crystal & symmetry & system & functional & remark & result \\
\hline
Nb5N6 & P63/mcm & r2SCAN structure & r2SCAN + Boltzmann transport with a constant mean free path & this method missed its lab check & apparent Hall density at T = 295 K based on the magnitude of the average RH 1.63 ×10²² cm⁻³; Hall mobility at 295 K divided by the mean free path in nm 2.08 cm2/V·s \\
the reaction Ru(Me-amd)(CO)* → Ru(Me-amd)* + CO* on Ru(0001) & - & Me-amd: N,N'-dimethylacetamidinate & rev-vdW-DF2 & this method puts whole depositions too far uphill & ΔEr (each adsorbed species calculated separately) 0.28 eV \\
bare W(110) & - & surface W atom (bonded to 10 W, and to N of the adsorbate; 0.2 Å above the adsorbate-free surface's top heavy atom; one of 3 alike) beside intact adsorbed Hf(NMe2)4, coverage 0.88 per nm² & PBEsol ΔSCF on r2SCAN+rVV10 geometries & its lab check passed, but had no case like this; at best metastable, as a reacted form is lower & BE(W 4f7/2) relative to the Fermi edge with single-line experimental calibration 31.28 eV; ΔBE(W 4f7/2) vs. the substrate peak -0.11 eV \\
one added water molecule (whole or as two hydroxyls) in amorphous In-Ga-Zn oxide (In:Ga:Zn = 1:1:4) & - & at a site beside a void where it rests at charge 0 as two hydroxyls, with O bonded to Ga at 1.88 Å, Zn at 2.04 Å, Zn at 2.30 Å, and O bonded to Zn at 1.93 Å, Zn at 1.99 Å, Fermi level at the conduction band minimum, against water vapour & HSE06 (relaxed in HSE06) & a learned potential made the glass; not checked against measurements, and a related check on crystals missed; without dispersion; one site in one model & formation energy of the defect in the 0 charge state -0.82 eV \\